{"formula": "HgSnZn2Te4 (mercury tin zinc telluride)", "sg": "C2/m", "xc": "r2SCAN+SOC", "calculated band-gap energy [eV]": 0.0}
{"formula": "Ge2Pb3Si", "sg": "P3m1", "case": "constrained to the Sn3Ge2Si lattice", "xc": "HISS", "calculated band-gap energy [eV]": 0.0}
{"formula": "HfSe3", "sg": "P21/m", "case": "+0.75% shear strain between [100] and [010]", "xc": "HSE06+D3(BJ)", "calculated band-gap energy [eV]": 0.6, "experiment": "unstrained HfSe3 (ZrSe3 type, P21/m): optical gap 1.02 eV (diffuse reflectance spectroscopy)"}
{"formula": "K2InH5 (potassium indium hydride)", "sg": "P4/mmm", "xc": "GW (G0W0@HSE06)", "calculated band-gap energy [eV]": 3.5}
{"formula": "ordered MgTe0.25Se0.75", "sg": "Pm-3m", "case": "+1% equibiaxial strain in (111)", "xc": "PBEsol+D3(BJ)-ATM", "calculated band-gap energy [eV]": 1.1}
{"formula": "Ni9InSb2 (nickel indium antimonide)", "sg": "P-3m1", "xc": "SOGGA11", "calculated band-gap energy [eV]": 0.0}
{"formula": "intermetallic ZrAuAl", "sg": "Amm2", "xc": "mBEEF", "calculated band-gap energy [eV]": 0.0}
{"formula": "S4Se2Ti2Zr", "sg": "P3m1", "xc": "optPBE-vdW", "calculated band-gap energy [eV]": 0.0}